Relaxed structures from a DFT study of the reaction C4H12NOSi* + H* → C4H13NOSi at a full inhibitor layer of bis(dimethylamino)dimethylsilane (bound by SiMe2(NMe2)2 + H* → SiC4H12N* + C2H7N; 2.8 per nm²) on wurtzite CoO(0001) with 5.7 bridging OH per nm² (a model of cobalt's native oxide)

They can include metastable forms and reference structures, such as a clean host or a free molecule. Learned potentials proposed many of the starting structures, and made any amorphous part.

A slab (C12Co48H47N3O55Si3), relaxed in r2SCAN+rVV10 with the first 40 atoms held:
168
Lattice="12.7368 0 0 -6.3684 11.0304 0 0 0 27.5" pbc="T T F"
H 1.754 0.906 6
H 8.122 0.905 6.001
H 0.161 3.662 6
H 6.529 3.664 6.001
H -1.429 6.42 6.001
H 4.937 6.42 6
H -3.023 9.176 6.001
H 3.343 9.177 6.001
O 1.616 0.841 6.953
O 7.983 0.842 6.953
O 4.662 0.851 7.036
O 11.029 0.853 7.035
O 0.023 3.599 6.952
O 3.07 3.609 7.035
O 6.391 3.6 6.953
O 9.437 3.61 7.036
O -1.568 6.356 6.953
O 1.477 6.366 7.035
O 4.799 6.357 6.953
O 7.845 6.368 7.035
O -3.161 9.113 6.953
O -0.115 9.124 7.035
O 3.206 9.114 6.953
O 6.253 9.125 7.036
Co -0.131 1.685 7.573
Co 6.237 1.686 7.574
Co -1.722 4.443 7.574
Co 4.645 4.444 7.574
Co -3.314 7.199 7.574
Co 3.053 7.201 7.574
Co -4.906 9.958 7.574
Co 1.461 9.959 7.574
Co 3.227 1.888 7.74
Co 9.595 1.89 7.74
Co 1.635 4.645 7.739
Co 8.002 4.647 7.74
Co 0.044 7.403 7.741
Co 6.411 7.405 7.739
Co -1.549 10.16 7.74
Co 4.818 10.162 7.739
O -0.069 1.822 9.497
O 6.357 1.863 9.493
O -1.636 4.585 9.522
O 4.696 4.573 9.531
O -3.224 7.326 9.528
O 3.131 7.324 9.521
O -4.819 10.13 9.519
O 1.536 10.116 9.516
O 3.194 1.869 9.703
O 9.54 1.89 9.688
O 1.631 4.633 9.715
O 8.014 4.635 9.705
O 0.013 7.383 9.713
O 6.401 7.364 9.708
O -1.597 10.128 9.684
O 4.792 10.083 9.693
Co 1.548 0.936 10.14
Co -0.027 3.682 10.087
Co 6.348 3.71 10.094
Co 4.745 6.428 10.147
Co -3.233 9.182 10.149
Co 3.126 9.175 10.121
Co 7.92 0.924 10.168
Co -1.626 6.421 10.17
Co 11.093 0.909 10.289
Co 4.816 0.954 10.325
Co 9.574 3.708 10.445
Co 1.593 6.471 10.423
Co 7.979 6.458 10.443
Co -0.01 9.239 10.389
Co 6.401 9.208 10.41
Co 3.18 3.685 10.456
O 0.066 3.55 12.01
O 6.353 3.643 12.007
O 3.074 9.069 12.038
O 7.958 0.851 12.083
O 1.458 1.018 12.085
O -1.562 6.282 12.109
O 4.741 6.359 12.069
O -3.267 9.04 12.053
O 10.966 0.814 12.292
O 4.905 0.97 12.256
Co -0.208 1.763 12.423
O 9.624 3.681 12.417
O 7.963 6.412 12.445
O 1.543 6.496 12.439
O 6.442 9.237 12.373
O -0.049 9.29 12.366
O 3.143 3.621 12.488
Co 4.841 4.573 12.744
Co 6.47 1.9 12.776
Co -3.081 7.296 12.78
Co 3.242 7.343 12.839
Co 1.639 10.115 12.798
Co -4.662 10.231 12.828
Co 3.141 1.638 12.926
Co -1.428 4.516 12.877
Co 1.487 4.584 12.93
Co -0.163 7.423 12.907
Co 4.635 9.948 12.924
Co 7.844 4.514 13.044
Co 6.266 7.314 13.012
Co -1.823 10.13 12.975
Co 9.381 1.78 13.094
O -3.291 11.014 13.915
O 7.805 2.654 14.105
O 4.689 8.075 14.06
O 0.007 4.72 14.244
O 6.145 5.207 14.229
O -1.683 8.031 14.176
O 3.028 10.772 14.192
H 11.844 0.485 14.773
H 4.755 8.508 14.936
H 7.57 2.865 15.035
H -0.028 5.336 14.98
H -0.689 10.616 15.025
H 3.388 4.045 15.21
H 4.477 2.66 15.317
H 8.219 7.552 15.36
H -4.169 9.296 15.426
H 8.495 5.166 15.612
H 2.425 8.074 15.565
Si 5.686 4.809 15.742
H -5.982 10.688 15.675
C 12.114 0.078 15.753
C 4.234 3.63 15.767
Si -2.087 8.068 15.76
Si 3.097 10.434 15.789
C -3.939 8.325 15.88
H -1.864 5.612 15.963
H 4.433 0.248 16.089
H 1.042 9.056 16.069
C -1.03 10.657 16.067
C 2.117 8.906 16.209
N 4.784 10.091 16.176
H 4.306 6.747 16.409
H 12.159 0.927 16.454
H 7.962 1.257 16.484
N 7.027 3.962 16.521
H 6.126 0.128 16.641
C 8.271 4.72 16.586
C -1.587 6.464 16.589
H 6.017 7.1 16.626
N -1.225 9.321 16.596
H 9.657 1.696 16.656
C 5.257 6.324 16.74
C 8.938 0.883 16.792
H 3.879 3.442 16.784
H -0.504 6.44 16.751
H 9.104 4.059 16.851
H -4.275 8.345 16.922
H 2.255 8.591 17.247
H 8.238 5.534 17.327
C 5.076 9.69 17.548
H -2.063 6.308 17.56
H 6.1 9.309 17.616
H 5.879 2.687 17.744
C 6.725 3.372 17.822
H 5.165 6.092 17.806
H 8.895 0.649 17.859
H 4.405 8.895 17.871
C -1.265 9.336 18.046
H 7.585 2.802 18.179
H 4.991 10.532 18.253
H -1.401 8.331 18.445
H -0.321 9.728 18.447
H -2.076 9.97 18.44
H 6.49 4.129 18.586
